monocation [Ba(C2H3O2)(H2O)8]⁺ in water solution, tricapped trigonal prismatic, singlet, ligand bound by 1 carboxyl O; ligand, in any protonation state: acetate; B3LYP-D4/C-PCM with 12 explicit outer waters; average Ba–O bond distance for coordinated carboxy groups 2.796 Å; mean barium–oxygen distance for inner-sphere water ligands 2.912 Å; number of H-bonds donated to outer-shell waters 14; nHB accepted from outer-shell waters 8
TS of the protolysis TiClI3(g) + HCl(g) → TiCl2I2(g) + HI(g), S = 0 pathway; ωB97X-D3(BJ); bond-forming H···I distance 1.83 Å; Mayer bond order (MBO) of the H–I bond being formed 0.53
Sc-substituted polar orthorhombic HfO2 with Sc on 6.25% of cation sites and 1.56% of the O sites vacant to compensate it, 0% biaxial strain relative to the polar phase's (001) plane, lowest-energy orientation for this phase, one Hf30Sc2O63 SQS cell; r2SCAN+rVV10; average Bader charge per Sc atom 2.12 e; average Bader charge per Hf atom 2.73 e; average Bader charge per O atom -1.37 e
cubic boron nitride, B-on-N antisite defect (B_{N}), charge +1, spin 1/2, about Cs symmetry, nucleus: B with 4 N at 1.55 to 1.57 Å, 4.0 Å from the atom with the most spin, mean of 2 alike; r2SCAN on HSE06 geometries (remark: the ground state is unsure); e²qQ/h for ¹¹B 0.31 MHz; site spin magnetisation (Voronoi-cell integration) 0.012 electrons